compound & symmetry & case & functional & remark & result \\
\hline
antiparallel bilayer of GaSe-type AlS on HfS2 in AbC CbbC stacking & - & anion positions in capital letters, lowest plane first, strained to remove the lattice mismatch & DFT-LDA & not checked against measurements & energy relative to AbC AccA stacking 57.58 meV per unit cell; van der Waals gap (distance between facing atomic planes) 3.514 Å; electrostatic potential difference (vacuum above minus vacuum below) 200.2 mV \\
Si & - & O$_\text{i}$–Au$_\text{Si}$, total spin moment of 1 μB in the 0 charge state and 0 μB in the -1 charge state & HSE06 hybrid DFT & such energies were too low in their lab check & classical (Franck-Condon) emission energy for radiative electron capture at charge 0 0.30 eV; vertical defect-to-conduction-band transition energy, initial charge -1 0.56 eV; vertical transition energy for radiative hole capture, initial charge state -1 0.58 eV; vertical photoionization energy for hole emission from charge state 0 0.84 eV \\
isolated W adatom on Ti(0001) under 3% biaxial tensile strain & - & - & transition-state theory on r2SCAN+rVV10 & not checked against measurements; functionals disagree on its spin; the prefactor is assumed, and may be tenfold off & rate per path of the adatom exchange mechanism with a surface-layer atom at 25 °C 26000 s⁻¹; rate per path of the adatom exchange mechanism with a surface-layer atom at 100 °C 1.6e+06 s⁻¹; rate per path of the adatom exchange mechanism with a surface-layer atom at 250 °C 1.8e+08 s⁻¹; rate per path of the adatom exchange mechanism with a surface-layer atom at 400 °C 2.7e+09 s⁻¹ \\
HfSiO4 & I41/amd & K on Si's site & DD-RSH-CAM & - & trap level E$_t$ − E$_v$ (3+/2+) 2.07 eV; trap depth E$_c$ − E$_t$ (3+/2+) 6.83 eV; trap level E$_t$ − E$_v$ (2+/+) 2.42 eV; trap depth E$_c$ − E$_t$ (2+/+) 6.47 eV; trap level E$_t$ − E$_v$ (+/0) 3.23 eV; trap depth E$_c$ − E$_t$ (+/0) 5.66 eV \\
a-HfO$_2$ functionalized with OH at 6.7 groups/nm² & - & O atom (in C9H21O3Ti; bonded to C and Ti; accepting an H bond from O; one of 2 alike) of the adsorbed product of the step O-H* + Ti(OiPr)4 → O-Ti(OiPr)3* + iPrOH, adsorbed at a surface density of 0.84 × 10¹⁴ per cm² & PBEsol ΔSCF on r2SCAN+rVV10 geometries & not checked against measurements; one small patch, and a learned potential made the glass; the product may have lower forms & oxygen 1s core-level binding-energy shift relative to O bonded to C and Ti in gaseous Ti(OiPr)4 -0.97 eV \\
Ge-Ge bond oxidation of Ge(GeH$_3$)$_3$-GeH$_3$ (germanium cluster model) by H$_2$O$_2$ with HCl in aqueous solution & - & +3 explicit H2O, [preassociated etchant] = 1 M, one-step oxidation & ωB97M-V/C-PCM//B3LYP-D4 & this method missed its lab check & ΔG of the reactant complex vs. separated reactants (25 °C) 45.2 kJ/mol; relative Gibbs energy of the post-reaction complex (25 °C, separated reactants as zero) -301.1 kJ/mol \\
amorphous In-Ga-Zn oxide (In:Ga:Zn = 1:2:1) & - & O atom (bonded to 1 In and 2 Ga at 1.88 to 2.15 Å), defect-free, quenched sample 7 & LAK on r2SCAN geometries & such values missed their lab check; a learned potential made the glass; the sign means little, as η is near 1 & C_Q(¹⁷O) -3.52 MHz \\
initially clean rutile GeO$_2$(110) with 5.6 adsorbed HF molecules per nm² & - & 1.07 nm² surface cell & r2SCAN+rVV10 & from a provisional projection; sensitive to the slab's thickness & initial mean ICOHP of intact O–Ge backbonds, surface O later bonded to 1 added H -7.64 eV; average O-Ge back-bond ICOHP after surface modification (unbroken bonds, surface O with 1 added H) -5.25 eV \\